Computed values

Ba2SrO3 in P-3m1, electrons; HSE06 with spin–orbit coupling; Seebeck coefficient at 900 K and a carrier concentration of 1e+18 cm⁻³: -659 μV/K; Seebeck coefficient at 900 K and a carrier concentration of 1e+19 cm⁻³: -461 μV/K; Seebeck coefficient at 900 K and a carrier concentration of 1e+20 cm⁻³: -266 μV/K; Seebeck coefficient at 900 K and a carrier concentration of 1e+21 cm⁻³: -99 μV/K
monoclinic C6H4Ag2N4 in P2_1/c, n-type carriers; r2SCAN with spin–orbit coupling; Seebeck coefficient at 900 K and a carrier concentration of 1e+18 cm⁻³: -700 μV/K; Seebeck coefficient at 900 K and a carrier concentration of 1e+19 cm⁻³: -502 μV/K; Seebeck coefficient at 900 K and a carrier concentration of 1e+20 cm⁻³: -304 μV/K; Seebeck coefficient at 900 K and a carrier concentration of 1e+21 cm⁻³: -118 μV/K
monoclinic Ca3V2O8 in C2/m, n-type carriers; r2SCAN with spin–orbit coupling; Seebeck coefficient at 900 K and a carrier concentration of 1e+18 cm⁻³: -804 μV/K; Seebeck coefficient at 900 K and a carrier concentration of 1e+19 cm⁻³: -606 μV/K; Seebeck coefficient at 900 K and a carrier concentration of 1e+20 cm⁻³: -408 μV/K; Seebeck coefficient at 900 K and a carrier concentration of 1e+21 cm⁻³: -213 μV/K
InOCl in Pmmn, electrons; HSE06 with spin–orbit coupling; Seebeck coefficient at 900 K and a carrier concentration of 1e+18 cm⁻³: -502 μV/K; Seebeck coefficient at 900 K and a carrier concentration of 1e+19 cm⁻³: -306 μV/K; Seebeck coefficient at 900 K and a carrier concentration of 1e+20 cm⁻³: -132 μV/K
rhombohedral InSbSe2 in R-3m, hole transport; r2SCAN with spin–orbit coupling (remark: The undoped crystal's own electrons and holes change the coefficient by 10 μV/K or more up to 10²⁰ per cm³ at 300 K, up to 10²⁰ at 600 K and up to 10²⁰ at 900 K, and the second set's often at heavier doping and lower temperature too. Those values hang on the overlap, and on giving electrons and holes the same relaxation time. r2SCAN can close a real gap. HSE06 gives these bands no gap); Seebeck coefficient at 900 K and a carrier concentration of 1e+18 cm⁻³: 32 μV/K; Seebeck coefficient at 900 K and a carrier concentration of 1e+19 cm⁻³: 37 μV/K; Seebeck coefficient at 900 K and a carrier concentration of 1e+20 cm⁻³: 78 μV/K; Seebeck coefficient at 900 K and a carrier concentration of 1e+21 cm⁻³: 95 μV/K
alpha-PbO2-type GeO2, hole transport; HSE06 with spin–orbit coupling; Seebeck coefficient at 900 K and a carrier concentration of 1e+18 cm⁻³: 860 μV/K; Seebeck coefficient at 900 K and a carrier concentration of 1e+19 cm⁻³: 661 μV/K; Seebeck coefficient at 900 K and a carrier concentration of 1e+20 cm⁻³: 464 μV/K; Seebeck coefficient at 900 K and a carrier concentration of 1e+21 cm⁻³: 275 μV/K
hexagonal HfS2 in P6_3/mmc, n-type carriers; r2SCAN with spin–orbit coupling; Seebeck coefficient at 900 K and a carrier concentration of 1e+18 cm⁻³: -694 μV/K; Seebeck coefficient at 900 K and a carrier concentration of 1e+19 cm⁻³: -502 μV/K; Seebeck coefficient at 900 K and a carrier concentration of 1e+20 cm⁻³: -307 μV/K; Seebeck coefficient at 900 K and a carrier concentration of 1e+21 cm⁻³: -136 μV/K
cubic TmSb in Fm-3m, n-type carriers; r2SCAN with spin–orbit coupling (remark: The undoped crystal's own electrons and holes change the coefficient by 10 μV/K or more up to 10²⁰ per cm³ at 300 K, up to 10²¹ at 600 K and up to 10²¹ at 900 K, and the second set's often at heavier doping and lower temperature too. Those values hang on the overlap, and on giving electrons and holes the same relaxation time. r2SCAN can close a real gap. In the DFT code and without spin-orbit coupling, HSE06 gives these bands no gap); Seebeck coefficient at 900 K and a carrier concentration of 1e+18 cm⁻³: -18 μV/K; Seebeck coefficient at 900 K and a carrier concentration of 1e+19 cm⁻³: -19 μV/K; Seebeck coefficient at 900 K and a carrier concentration of 1e+20 cm⁻³: -20 μV/K; Seebeck coefficient at 900 K and a carrier concentration of 1e+21 cm⁻³: -27 μV/K